1. SiF₂ on hydroxylated anatase TiO₂(001) with 4.7 terminal OH per nm², molecularly adsorbed at 0.78 per nm²: HSE06-D3//r2SCAN+rVV10 (remark: not checked against measurements; the program warned about an electronic state; the gap nearly closes, so it's sensitive to the cell and method; the real surface's reconstruction is left out; a bond of the surface opens) binding energy to the surface (negative if bound) -2.11 eV
2. wurtzite aluminum nitride, gold dopant on an aluminum site (Au_Al), in the q = -2 charge state: HSE06 (remark: from a small supercell, whose images affect the defect strongly) distance between Au and its nearest N neighbour 2.20 Å, Au–N stretching force constant for the nearest N atom 5.1 eV/Å², d(Au–N) for the 2nd–4th nearest N atoms 2.25 Å, radial force constant k_r between Au and each of the 2nd to 4th closest neighbouring N atoms 4.7 eV/Å²
3. freestanding HfO₂ thin film with (111) surfaces and 5 cation layers derived from the cubic P4̄3m structure, symmetry-restricted, without adsorbates: LDA on r2SCAN+rVV10 geometries (remark: not checked against measurements) parent-crystal ΔE vs. bulk monoclinic (P21/c) 127.7 meV per cation
4. OH-terminated amorphous SiO₂ (4.1 OH nm⁻²), PCl3 adsorbed, in-plane cell area 1.45 nm², pressure of the gas 10 Pa: transition-state theory on optB88-vdW//r2SCAN+rVV10 (remark: not checked against measurements; one patch of a glass that a learned potential made; the slab has a lower form) log10 of the equilibrium fractional coverage by the intact molecule at 250 °C, ignoring reactions -4.8
5. IGZO (InGaZnO₄) (P2/m), aluminum dopant on a gallium site adjacent to an oxygen-site vacancy (Al_Ga–V_O), cation-ordered structure, O site coordinated by 1 Ga + 3 In, average distance 2.15 Å, total magnetic moment 1 μB for q = +1 and 0 μB for q = 0, metastable configuration for q = 0: r2SCAN (remark: one charge is never the lowest (negative U); the pair isn't bound at some charges; one charge would lose its carrier to a band; this method missed its lab check) charge-state transition level (+1/0) referenced to the VBM 1.88 eV, charge-state transition level (+1/0) under the CBM -0.09 eV
6. amorphous gallium-zinc oxide (1:5 Ga:Zn), 10 non-hydroxyl O atoms (those within 4 Å of the defect) at interstitial H (charge -1; as a hydroxyl; nearest metals Zn at 2.4 Å, Zn at 2.4 Å, Zn at 2.6 Å, Zn at 2.6 Å and Zn at 2.7 Å): r2SCAN (remark: not checked against measurements; a learned potential made the glass; metals trap two of the electrons, and in HSE06 such forms are almost never as stable as charge +1; includes a lasting rearrangement of the glass; without the cell's charged background, about 0.2 eV higher per unit of positive charge) average initial-state O 1s core-level binding energy shift relative to the same atoms in the defect-free structure -0.16 eV
7. dissociative electron capture by gaseous SiHCl₂Br to give SiHClBr + Cl⁻: CCSD(T)//ωB97X-D3(BJ) (remark: not checked against measurements) thermochemical threshold E_th(0 K) 1.15 eV
8. the reaction Rh(acac)(CO)2* + O* → Rh(CO)2* + CH3C(O)2CHC(CH3)O* on Rh(111) precovered with 5.1 O per nm², 1.57 nm² cell, acac: acetylacetonate: optB88-vdW//rev-vdW-DF2 (remark: the same calculation in rev-vdW-DF2 missed its lab check on clean surfaces' barriers; the barrier may be too low, as DFT didn't follow the whole path; DFT didn't follow the whole path) activation barrier with respect to the separately adsorbed reactants 1.74 eV
9. pristine W(110), O atom (bonded to 3 W of the surface) of reacted NO (split into N (on W) and O (on W)), adsorbate coverage of 0.88 per nm²: RPBE ΔSCF on r2SCAN+rVV10 geometries (remark: its lab check passed, but had no case like this; other products may be lower) binding energy E_b of the oxygen 1s level with respect to the Fermi energy after calibration to one experimental line 530.64 eV
10. gaseous InMe3(C2H4)⁻, doublet, anion of: (ethylene)trimethylindium: ωB97X-D3(BJ) minimum In–C distance between central atom and ligand 2.211 Å, longest center-to-ligand In–C distance 3.080 Å, smallest angle subtended at indium by two bonded carbon atoms 111 degrees, maximum C–In–C valence angle 112 degrees, smallest C-In-C2H4 angle 100 degrees, largest C-In-C2H4 angle 122 degrees
11. slab model of the antipolar orthorhombic Pbca Hf₀.₅Zr₀.₅O₂ (100) surface (free-standing, 6 cation layers), indexed using lattice parameters 10.0, 5.2 and 5.1 Å, Hf planes alternating with Zr planes, 1 O-to-NH exchange(s) per 27 Å² on each of the two surfaces: r2SCAN+rVV10 (remark: not checked against measurements) in-plane surface stress τ in the direction of the 5.06 Å cell vector (positive in tension) 2.83 N/m, surface stress τ transverse to the 5.06 Å unit-cell edge (τ > 0 tensile) 3.75 N/m, surface shear stress magnitude along the 5.06 Å cell vector 0.01 N/m
12. isolated Ag atom on a suspended pristine 1T-HfSe₂ monolayer: HSE06+rVV10 on r2SCAN+rVV10 geometries (remark: not checked against measurements; may not be converged) energy barrier for passing through the monolayer from the landing site 2.68 eV
13. organosilicate glass (SiCOH) with CH2 as a quarter of its bridges (modelled as Si32C16O48H32), reaction Si-C + HF → Si-F + H-C of one molecule with one Si-C bond, at one 1.86 Å bond picked for a low transition state, with the attacked Si bonded to 2 O and 2 C, and the leaving C to 2 H and 2 Si at angles of 105°, 106° and 126° to the bond, at the transition state: r2SCAN+rVV10 (remark: the glass is a bond-switching model) imaginary frequency (rest of the glass fixed) 191 cm^-1, leaving-group distance d(Si–C_lg) at the attacked Si 2.06 Å, Si···F separation of the attacked centre and the guest molecule's F 2.11 Å, distance of the transferred hydrogen atom from the molecule's fluorine atom 1.43 Å, distance between the leaving C and the transferred H 1.19 Å
14. gaseous WSCl, name: chlorosulfidotungsten: ωB97M-V//ωB97X-D3(BJ) (remark: a ground state's spin is unsure) W 6s character of the excess-electron orbital in the relaxed anion 56 %, W 5d character of the excess-electron orbital in the relaxed anion 42 %, root-mean-square (RMS) radius of the orbital occupied by the extra electron in the geometry-optimized anion 1.8 Å
15. gas-phase dissociation AlMe2(dmae)⁺ → AlMe2⁺ + dmae, dmae: 2-dimethylaminoethoxo: ωB97M-V//ωB97X-D3(BJ) (remark: not checked against measurements) ΔE_diss(0 K) 3.92 eV
16. AuIn2 (Fm-3m): PBEsol (remark: not checked against measurements) combined area of the spin-up and spin-down Fermi surfaces 27.4 Å⁻², Fermi velocity averaged over the Fermi surface 12.4 ×10⁵ m/s, density of states at the Fermi level 0.349 states/(eV atom)
17. RhSi(011) surface process NH₂* + O* → NH* + OH* (terminating layer Si, MnP-type crystal, axis order b < a < c): harmonic transition-state theory on RPBE//rev-vdW-DF2 200 °C forward rate constant per site at unit coverages, log10(k/s⁻¹) 10.4, 300 °C forward rate constant per site at unit coverages, log10(k/s⁻¹) 10.6, 400 °C forward rate constant per site at unit coverages, log10(k/s⁻¹) 10.8, log10(k_rev/s⁻¹) at 300 °C, per site at unit coverages 12.8
18. an isolated pair of neutral Si and Sr atoms, lowest electronic state found, spin-unrestricted: scalar-relativistic PBE0 (remark: unlike r2SCAN's) 2M_S at R = 0.7 Å 0.00
19. *CH₂N → *HCN + *H on the N/Ti-terminated TiN(100) facet: optB88-vdW//rev-vdW-DF2 (remark: the same calculation in rev-vdW-DF2 missed its lab check; the top lies below the separated reactants or products) forward activation barrier from the adsorbed reactant 0.87 eV
20. solid Fe(C4H6)(CO)3 (C4H6 has SMILES C=CC=C), molecular crystal, space group P212121: r2SCAN-D4//rev-vdW-DF2 (remark: the same calculation in rev-vdW-DF2 missed its lab check on differences between like compounds; melting and decomposition are ignored; this method overstates metal-organics' vapor pressures, on average over tenfold) base-10 logarithm of the vapor pressure in Pa at -50 °C 0.0, base-10 logarithm of the vapor pressure in Pa at 0 °C 2.8, base-10 logarithm of the vapor pressure in Pa at 25 °C 3.8, base-10 logarithm of the vapor pressure in Pa at 50 °C 4.7, subl. temp. (VP = 1 mmHg) 259 K
21. CH₃C(CH₃)N* on Cu(111): r2SCAN+rVV10//rev-vdW-DF2 (remark: the same calculation in rev-vdW-DF2 missed its lab check) formation energy taking CH₄(g), NH₃(g) and H₂(g) as reference states 2.69 eV
22. otherwise H-covered 4H-SiC(0001) with bilayer steps, reaction BH3(g) → BH2* + H* (dissociative adsorption; BH2 goes to the C atom and H to the Si atom) at an atom of a step's edge and the lower terrace's nearest (bare C and bare Si), 2.62 nm² cell: r2SCAN+rVV10 product-state bond length of the newly formed B–C bond 1.55 Å, product-state bond length of the newly formed H–Si bond 1.49 Å
23. gas-phase reaction GaH2(iPr) → GaH3 + propene: PBE0-D3(BJ) (remark: not checked against measurements) ΔH(298 K) of reaction 103.5 kJ mol⁻¹, reaction entropy at a temperature of 298 K and a pressure of 1 bar 139 J/(mol K)
24. non-crystalline In–Ga–Zn oxide with [In]:[Ga]:[Zn] = 4:2:3, In atom (bonded to 5 O; to 6 O without the defect; 2.79 Å from the defect) at interstitial H (charge +1; as a hydroxyl; nearest metals Ga at 2.4 Å, In at 2.7 Å, Ga at 2.8 Å, In at 2.8 Å and In at 2.8 Å): r2SCAN (remark: not checked against measurements; a learned potential made the glass; without the cell's charged background, about 0.2 eV higher per unit of positive charge; with the core hole its sign may differ) In 1s XPS binding energy shift (initial-state approximation) referenced to the mean of all In sites in the defect-free film 0.35 eV, ΔE_B(In 1s, initial state) with respect to the same site in the defect-free cell 0.13 eV